According to PBEsol on r²SCAN geometries, one impact of a neutral 25 eV Ar atom on clean monoclinic HfO2(-111) surface (θ = 75°, impact parameters 1.67 Å to Hf at 0.9 Å below the top and 1.94 Å to O at 0.4 Å below the top, T = 0 K, snapshot at maximum force on the projectile) (remark: not checked against measurements; one trajectory, not a mean) has a potential energy (relative to the slab at rest and the projectile far away) of 3.28 eV.
According to transition-state theory on HSE06-D3(BJ)//r²SCAN+rVV10, the reaction O-SiH3* + Me2NNH2 → O-SiH2(NHNMe2)* + H2 (co-reactant's ligand exchange; following O-H* + SiH3(NiPr2) → O-SiH3* + HNiPr2; the grafted Si is bonded to one O of the surface) on OH-terminated α-cristobalite SiO2(101) with 4.9 OH nm⁻² as single silanols (in-plane supercell area of 1.63 nm²) (remark: r2SCAN+rVV10 missed its lab check on barriers) has a log10 of the rate constant of crossing the barrier in s⁻¹ (from the adsorbed state, 300 °C) of -0.9 and a log10 of the rate constant of crossing the barrier in s⁻¹ (from the adsorbed state, 400 °C) of 0.9.
According to r2SCAN meta-GGA, Ti segregated at the Σ9 (114)[1-10] symmetric tilt grain boundary in fcc Ir (one solute per 1.25 nm² of boundary area) (remark: only its sign was checked against measurements; the parted cell's thin grains changed as it relaxed) has a Rice-Wang change in the work of separation per solute atom (negative if embrittling) (solute at its most stable site on either fracture surface) of -0.21 eV and a change in the work of separation per area (solute at its most stable site on either fracture surface) of -0.03 J/m².
According to TASK on r²SCAN geometries, BP (F-43m) with Se on 1.56% of the P sites (6.7×10²⁰ cm⁻³) (periodic array of neutral dopants, at the undoped r2SCAN lattice, no spin-orbit coupling) (remark: not checked against measurements) has a dopant scattering potential for electrons (rms matrix element times cell volume, between states 0.69 Å⁻¹ apart and 0.04 eV from the band edge) of 6 eV Å³.
According to PBEsol on r²SCAN geometries, an extra La atom in amorphous SiO2 of ordinary density, built by bond switching (mean over cells' lowest sites) (remark: not checked against measurements; the glass is a bond-switching model) has a transition level above valence band (+3/+1) of 2.02 eV and a transition level above valence band (+1/0) of 4.68 eV.
At the ωB97M-V with measured sublimation enthalpies and rev-vdW-DF2's formation energy of the solid level, the reaction Sc(MeCp)3(g) + Si2Cl6(g) → ScSi(s) + 1/2 MeCpH(g) + 5/2 cyclo[C(CH2)CHCHCHCH](g) + SiCl4(g) + 2 HCl(g) (MeCpH: 1-methylcyclopentadiene) (remark: this method missed its lab check) shows a reaction enthalpy at 298 K of 6.16 eV.
According to r²SCAN + T-matrix and Boltzmann transport, Pb_Ga in monoclinic gallium sesquioxide (octahedrally coordinated Ga site, q = +1, without phonon-carrier scattering, orientation-averaged) (remark: this method missed its lab check on dopants that give free carriers; the defect's scattering is probably a little low) has a threshold defect concentration (lowering the lattice thermal conductivity at 300 K by 10%) of 2.4e+19 cm⁻³ and a threshold defect concentration (lowering the lattice thermal conductivity at 300 K by 50%) of 5.1e+20 cm⁻³.
At the r²SCAN on HSE06 geometries level, Mn_Al in alpha-aluminum(III) oxide (charge 0, spin 2, about C1 symmetry, nucleus: Al with 6 O at 1.85 to 1.97 Å, 2.81 Å from the atom with the most spin) shows a net spin on the atom (in its Voronoi cell) of 0.002 electrons.
At the r²SCAN+rVV10//rev-vdW-DF2 level, the loss of one O atom from adsorbed MoOCl4 to the Mo(110) surface, leaving MoCl4* and O*, at a CO precoverage of 10.7 per nm² (in-plane cell area 1.12 nm²) (remark: the same calculation in rev-vdW-DF2 missed its lab check on clean surfaces' barriers; the layer rearranges into a higher form than its reference, and a lower one may exist; any barrier to entering the layer is left out; only an estimate, as no saddle converged; the top lies below the separated reactants or products) shows an energy of the transition state relative to the gas-phase reactant of -0.86 eV.
According to harmonic transition-state theory on r²SCAN+rVV10//rev-vdW-DF2, the decomposition of surface-bound CH3CHCH2 to surface-bound CH3CHCH and hydrogen adatom on Rh(100) (remark: the same calculation in rev-vdW-DF2 missed its lab check on barriers) has a log10 of the forward rate constant in s⁻¹ (200 °C) of 11.2, a log10 of the forward rate constant in s⁻¹ (300 °C) of 11.5, a log10 of the forward rate constant in s⁻¹ (400 °C) of 11.7, a log10 of the backward rate constant in s⁻¹ (300 °C, per site at unit coverages) of 8.0 and a log10 of the reaction probability per collision from the gas (300 °C) of 0.0.
According to RPBE on rescaled rev-vdW-DF2 geometries, Sn_Mo in MoSi2(110) (tetragonal, Mo/Si termination, site depth 0.1 Å) (Sn does not stay on-site when relaxed) (remark: the same calculation in rev-vdW-DF2 missed its lab check on pure metals) has a substitution energy (Sn taken from solid α-Sn, Mo returned to solid Mo) of 1.45 eV and a segregation energy (from the like site 4.6 Å deep, negative if this site is favored) of -4.17 eV.
According to HSE06 on r²SCAN geometries, a Zn atom (bonded to 5 O; to 4 O without the defect; 3.40 Å from the defect) at interstitial H (charge -1; as a hydroxyl; nearest metals Ga at 2.4 Å, Ga at 2.5 Å, Zn at 2.8 Å, Ga at 2.8 Å and Zn at 3.3 Å) in amorphous Ga-Zn oxide (Ga:Zn = 1:2) (remark: such values missed their lab check; a learned potential made the glass; it may ionize in a larger cell; metals trap two of the electrons, and in HSE06 such forms are almost never as stable as charge +1; includes a lasting rearrangement of the glass) has a quadrupole coupling C_Q of ⁶⁷Zn of -21.3 MHz.
According to HSE06 hybrid DFT, the H_i–Al_Si pair in zircon (ZrSiO4) (charge -1, spin 1/2, about C1 symmetry, nucleus: O with 1 H at 0.98 Å, 1 Al at 1.78 Å and 2 Zr at 2.25 to 2.35 Å, 2.25 Å from the atom with the most spin) (remark: this charge is never the stable one) has a principal ¹⁷O hyperfine value (smallest in size) of 1.79 MHz, a principal ¹⁷O hyperfine value (middle in size) of 5.46 MHz, a principal ¹⁷O hyperfine value (largest in size) of 5.81 MHz and a core-polarization part of the isotropic ¹⁷O hyperfine coupling of -0.09 MHz.
According to r2SCAN meta-GGA, an O atom (bonded to 1 In and 2 Ga; 2.85 Å from the defect) at an O vacancy (charge +2; the missing O was bonded to 1 In, 1 Ga and 1 Zn; nearest metals Zn at 2.2 Å, In at 2.4 Å, Ga at 2.7 Å, Ga at 3.2 Å and Ga at 3.8 Å) in amorphous 1:4:1 indium-gallium-zinc oxide (remark: not checked against measurements; a learned potential made the glass; without the cell's charged background, about 0.2 eV higher per unit of positive charge; with the core hole its sign may differ) has an initial-state O 1s binding-energy shift (relative to its element's mean in the defect-free film) of 0.61 eV and an initial-state O 1s binding-energy shift (relative to the same atom without the defect) of 0.42 eV.
According to r²SCAN ΔSCF on r²SCAN+rVV10 geometries, a surface Ta atom (bonded to 10 Ta, and to Si of the adsorbate; level with the adsorbate-free surface's top heavy atom) beside the adsorbed product of the step SiH2Cl2 → SiH2Cl* + Cl* on clean Ta(110) (coverage = 0.81/nm2) (remark: its lab check passed, but had no case like this; the product may have lower forms) has a core-level Ta 4f7/2 binding energy (from the Fermi level, calibrated to one measured line) of 21.86 eV, a core-level Ta 4f7/2 binding-energy shift (relative to the substrate's own line) of 0.29 eV, an initial-state part of the Ta 4f7/2 shift (relative to the substrate's own line) of 0.37 eV and a final-state (screening) part of the Ta 4f7/2 shift (relative to the substrate's own line) of -0.08 eV.
According to RPBE at r²SCAN's lattice, the H_i–Ta_Zr pair in m-zirconium(IV) oxide (charge -1, C1 symmetry, local vibrational mode: the highest of 3, mainly a stretch of Ta-H) has a harmonic wavenumber of 1695 cm-1.
At the DD-PBE0 on HSE06 geometries level, Mg on Ga's site next to interstitial F in wurtzite GaN (P63mc) (charge -1, spin 1/2, about Cs symmetry, nucleus: Mg with 1 F at 1.85 Å and 3 N at 2.00 to 2.04 Å, part of the defect, 2.88 Å from the atom with the most spin) (remark: the isotropic part lacks core polarization) shows an isotropic ²⁵Mg hyperfine coupling a of 1.26 MHz and an axial ²⁵Mg hyperfine coupling b (A∥ = a + 2b) of -0.21 MHz.
According to binary-encounter-Bethe (BEB) theory on Hartree-Fock orbitals with an ωB97M-V threshold, gaseous CoI2 (name: cobalt diiodide) (remark: not checked against measurements) has a total electron-impact ionization cross section at 10 eV of 0.00538 Å² and a total electron-impact ionization cross section at 12 eV of 1.19 Å².
According to LAK on r²SCAN geometries, an O atom (neighbours In at 2.10 Å (which has 5 O), Zn at 2.10 Å (4 O), In at 2.11 Å (6 O), In at 2.40 Å (6 O); 3.01 Å from the defect) at an O vacancy holding one H (charge +1; as H on metal; the missing O was bonded to 4 In; nearest metals In at 2.0 Å, In at 2.4 Å, In at 2.5 Å, In at 2.7 Å and Zn at 3.1 Å) in indium zinc oxide (amorphous, 5 In per 1 Zn) (remark: such values missed their lab check; a learned potential made the glass) has a quadrupole coupling C_Q of ¹⁷O of 4.69 MHz and a field-gradient asymmetry η of 0.14.
At the TASK level, oxygen vacancy with incorporated nitrogen near the interface between amorphous Al2O3 and the amorphous InGaZnO4 beneath it (0.2 Å into the a-InGaZnO4 from interface 1) (remark: one site in one model; the defect moves or rebonds away from this site; includes a wider rearrangement of the stack; its depth differs with its charge; the same calculation in HSE06 missed its lab check) shows a transition level above valence band of amorphous InGaZnO4 (+5/+4) of 1.43 eV, a transition level above valence band of amorphous InGaZnO4 (+5/0) of 1.33 eV and a transition level above valence band of amorphous InGaZnO4 (+4/-1) of 1.29 eV.
At the RPBE on r²SCAN geometries level, interstitial chromium diffusion in hafnium(III) nitride (Fm-3m) (remark: not checked against measurements) shows a migration barrier (in all three dimensions) of 0.88 eV and a solution energy at the highest saddle (against bulk Cr) of 8.76 eV.
According to r²SCAN on r²SCAN+rVV10 geometries, V-doped 2H-MoTe2 (P63/mmc) with 4.17% of Mo sites substituted (5.4×10²⁰ cm⁻³) (bulk layered host at its undoped r2SCAN+rVV10 lattice constants, regularly spaced neutral dopants, without spin-orbit effects) (remark: not checked against measurements) has a Fermi level below the valence band edge (undoped host with as many holes in rigid bands) of 0.139 eV and a density of states at the Fermi level (undoped host with as many holes in rigid bands) of 8.1e+21 per eV per cm³.
At the r²SCAN+rVV10 with HSE06 band edges level, Ag_i in diarsenic triselenide (C2/m) (remark: a lower state may be missing; this method missed its lab check on levels) shows a zero phonon line (hole capture at charge -3) of 0.57 eV and a relaxation energy (hole capture at charge -3) of 0.14 eV.
According to RPBE//r²SCAN+rVV10, the etch step *Al + *NH2 + HCl(g) → *Al-Cl + NH3(g) (HCl turning NH2 into NH3; once the site has reacted with 1 HCl) on AlN(10-10) with all outermost Al and N atoms singly capped by F and H respectively (simulation cell of 0.93 nm²) (remark: not checked against measurements) has an adsorption energy before reaction (negative if bound) of 0.07 eV.